Calculated properties

Crystal & Space group & Case & Theory & Result \\
\hline
Sc2TaRh9 & P4/mmm & neutral Rh vacancy (site 4 of 4), 48-atom cell & r²SCAN & average outward movement of the atoms coordinating the defect site -0.025 Å; largest atomic shift in the host crystal 0.102 Å \\
Fe-Ga compound Fe5Ga3 & Cmmm & ruthenium substituting for iron (site 1 of 3), x_Ru = 20% & HSE06 & density of states within about 0.4 eV of the Fermi energy 0.297 states/eV per atom; degree of spin polarisation around E_F -6.87 %; M_tot per cell 12.65 Bohr magnetons; max. atomic spin moment m_s 3.182 Bohr magnetons \\
strontium silver phosphide SrAgP & P63/mmc & (11-20) face, t_film = 6.5 Å & PBEsol & IP 4.0 eV \\
ScCu4Ga3O8 & P2/m & neutral Cu interstitial, 32-atom cell, from the pure elements & SevenNet-0 (machine-learned potential) & energy of formation 2.1 eV \\
Pb3Sn3SSe5 & P3m1 & - & mTASK & calculated largest energy gap near the Fermi level 0.899 eV; calculated energy separation between the highest filled and lowest empty states 0.899 eV \\
GaAlO3 & Cm & neutral Ga-on-Al antisite (site 1 of 3), 30-atom cell, from the pure elements & MACE-MPA-0 (machine-learned potential) & energy of formation 3.2 eV \\
Ca-Y-Pt compound CaY4Pt5 & P4/mmm & (101) face, t_film = 13.5 Å & r²SCAN & ⟨d_NN⟩ 2.867 Å; distance between the top and bottom atomic planes of the slab 12.59 Å; separation of the closest pair of atoms 2.755 Å \\
La8Ge3Se5 & R-3m & - & PBEsol & volume per atom 28 Å³ per atom \\